DFT results

| formula | space group | case | functional | remark | isotropic hyperfine coupling constant of ¹⁷⁷Hf [MHz] | ¹⁷⁷Hf dipolar HFC A_dip (A∥ = A_iso + 2A_dip) [MHz] |
|---|---|---|---|---|---|---|
| monoclinic HfO2 | P21/c | interstitial Fe, charge +1, spin 3/2, about Ci symmetry, nucleus: Hf with 7 O at 2.08 to 2.26 Å and 1 Fe at 2.48 Å, 2.48 Å from the atom with the most spin, mean of 2 alike | HSE06 | hardly checked against measurements for such a metal; the isotropic part lacks core polarization | -6.12 | -0.53 |
| HfZrO4 | Pc | Si on Hf's site, polar orthorhombic phase, Hf and Zr in alternate (001) planes, charge -1, spin 1/2, about C1 symmetry, nucleus: Hf with 7 O at 2.11 to 2.26 Å, 3.28 Å from the atom with the most spin | PBEsol on HSE06 geometries | the isotropic part lacks core polarization | 10.7 | 0.89 |
| hafnium orthosilicate (HfSiO4) | No. 141 | oxygen–silicon divacancy, charge -1, spin 1/2, about C1 symmetry, nucleus: Hf with 8 O at 2.05 to 2.27 Å, 2.05 Å from the atom with the most spin | r2SCAN on HSE06 geometries | this charge is never the stable one; the isotropic part lacks core polarization | -8.31 | 2.70 |